First-principles data

Compound; Symmetry; Method; Mean electron effective mass [electron masses]
Cr2Cu2SbS6; C2/m; r²SCAN; 2.34